Formula; System; Functional; Remark; Result
hydrogen interstitial defect in amorphous In-Ga-Zn oxide of metal composition In:Ga:Zn = 2:1:3; independent structural model 6 with 162 atoms; HISS + transition-state theory with r²SCAN prefactors; "a learned potential made the glass; the activation energy is too high, to judge by measurements"; log10 of the defect diffusion coefficient in cm²/s for charge state +1 at 100 °C -20.8
V_O defect in amorphous In-Ga-Zn oxide, In/Ga/Zn = 1/1/4; independent structural model 4 with 156 atoms; r²SCAN + transition-state theory; "a learned potential made the glass; not checked against measurements; corrected for the glass's own relaxation"; "log₁₀ D_eff (cm² s⁻¹) at 100 °C, accounting for trapping in charge state 0, with the Fermi level at the conduction-band minimum -21.0; log₁₀ D_eff (cm² s⁻¹) at 200 °C, accounting for trapping in charge state 0, with the Fermi level at the conduction-band minimum -16.9; log₁₀ D_eff (cm² s⁻¹) at 300 °C, accounting for trapping in charge state 0, with the Fermi level at the conduction-band minimum -14.1; log₁₀ D_eff (cm² s⁻¹) at 400 °C, accounting for trapping in charge state 0, with the Fermi level at the conduction-band minimum -12.1"
H interstitial in amorphous In-Ga-O (In:Ga = 1:2); independent structural model 6 with 180 atoms; DD-PBE0 + transition-state theory with r²SCAN prefactors; "a learned potential made the glass; the activation energy is too high, to judge by measurements"; log₁₀ D_eff (cm² s⁻¹) at 100 °C, accounting for trapping in charge state -1, with the Fermi level at the conduction-band minimum -18.3
interstitial H in amorphous Sn-Zn oxide (Sn:Zn = 1:1); 155-atom sample no. 4; HSE06 (relaxed in HSE06) + transition-state theory with r²SCAN prefactors; "a learned potential made the glass; the activation energy is too high, to judge by measurements on In-Ga-Zn oxides"; log₁₀ D_eff (cm² s⁻¹) at 200 °C, accounting for trapping in charge state -1, with the Fermi level at the conduction-band minimum -14.3
amorphous In2O3 containing an H_i defect; independent structural model 3 with 180 atoms; HSE06 + transition-state theory with r²SCAN prefactors; "a learned potential made the glass; the activation energy is too high, to judge by measurements"; log10 of the defect diffusion coefficient in cm²/s for charge state +1 at 100 °C -18.2
V_O in amorphous Ga-Zn-O (Ga:Zn = 5:1 at. ratio); independent structural model 4 with 174 atoms; DD-PBE0 + transition-state theory with r²SCAN prefactors; "a learned potential made the glass; not checked against measurements; corrected for the glass's own relaxation"; "log10 of the defect diffusion coefficient in cm²/s for charge state +2 at 100 °C -23.9; log10 of the defect diffusion coefficient in cm²/s for charge state +2 at 200 °C -19.2; log10 of the defect diffusion coefficient in cm²/s for charge state +2 at 300 °C -16.1; log10 of the defect diffusion coefficient in cm²/s for charge state +2 at 400 °C -13.9"
interstitial H in amorphous InGaZnO4 of low density (5.24 g/cm³); 168-atom sample no. 8; HSE06 + transition-state theory with r²SCAN prefactors; "a learned potential made the glass; the activation energy is too high, to judge by measurements"; "log10 of the defect diffusion coefficient in cm²/s for charge state +1 at 100 °C -19.4; log10 of the defect diffusion coefficient in cm²/s for charge state +1 at 200 °C -15.9; log10 of the defect diffusion coefficient in cm²/s for charge state +1 at 300 °C -13.6; log10 of the defect diffusion coefficient in cm²/s for charge state +1 at 400 °C -11.9"
interstitial H in amorphous In-Zn oxide (In:Zn = 1:3); mean over samples; HISS + transition-state theory with r²SCAN prefactors; "a learned potential made the glass; the activation energy is too high, to judge by measurements"; log₁₀ D_eff (cm² s⁻¹) at 100 °C, accounting for trapping in charge state -1, with the Fermi level at the conduction-band minimum -18.9